Computed values

## wurtzite AlN [P6₃mc, #186], complex of zirconium incorporated on the aluminum sublattice and magnesium incorporated on the aluminum sublattice (Zr_Al–Mg_Al), charge +1, spin 1/2, about Cs symmetry, nucleus: N with 4 Al at 1.89 Å, 2.89 Å from the atom with the most spin, mean of 2 alike
HSE06 results
isotropic ¹⁴N hyperfine coupling a: 2.66 MHz
axial ¹⁴N hyperfine coupling b (A∥ = a + 2b): 3.42 MHz
quadrupole coupling eQVzz/h of ¹⁴N: 0.40 MHz
field-gradient asymmetry η: 0.17
net spin on the atom (in its Voronoi cell): 0.060 electrons
net s spin on the atom (in its PAW sphere): 0.002 electrons

## wurtzite GaN [P6₃mc, #186], cadmium incorporated on the gallium sublattice (Cd_Ga), charge 0, spin 1/2, about Cs symmetry, nucleus: N with 3 Ga at 1.94 to 1.95 Å and 1 Cd at 2.26 Å, with the most spin
PBEsol on HSE06 geometries results
isotropic ¹⁴N hyperfine coupling a: 7.83 MHz
axial ¹⁴N hyperfine coupling b (A∥ = a + 2b): 12.2 MHz
quadrupole coupling eQVzz/h of ¹⁴N: 1.12 MHz
net spin on the atom (in its Voronoi cell): 0.258 electrons

## h-BN, complex of beryllium incorporated on the boron sublattice and boron on the nitrogen site (Be_B–B_N), at the measured lattice, charge 0, spin 1/2, about Cs symmetry, nucleus: N with 3 B at 1.45 to 1.47 Å, 2.51 Å from the atom with the most spin, mean of 2 alike
r²SCAN on HSE06 geometries results
remark: in a test radical the isotropic part was over 25% off the all-electron value
isotropic ¹⁴N hyperfine coupling a: 0.70 MHz
axial ¹⁴N hyperfine coupling b (A∥ = a + 2b): 1.10 MHz

## β-Si₃N₄, complex of magnesium incorporated on the silicon sublattice and boron incorporated on the silicon sublattice (Mg_Si–B_Si), charge 0, spin 1/2, about C1 symmetry, nucleus: N with 1 N at 1.44 Å, 1 Si at 1.85 Å and 1 Mg at 2.06 Å, with the most spin
DD-PBE0 on HSE06 geometries results
isotropic ¹⁴N hyperfine coupling a: 35.3 MHz
axial ¹⁴N hyperfine coupling b (A∥ = a + 2b): 38.8 MHz
quadrupole coupling eQVzz/h of ¹⁴N: -6.15 MHz
net spin on the atom (in its Voronoi cell): 0.739 electrons

## Si2N2O [Cmc21], Al on Si's site next to B on Si's site, charge -1, spin 1/2, about C1 symmetry, nucleus: N with 1 B at 1.62 Å, 1 Si at 1.77 Å and 1 Al at 1.90 Å, with the most spin
r²SCAN on HSE06 geometries results
remark: in a test radical the isotropic part was over 25% off the all-electron value
isotropic ¹⁴N hyperfine coupling a: 50.2 MHz
axial ¹⁴N hyperfine coupling b (A∥ = a + 2b): 37.5 MHz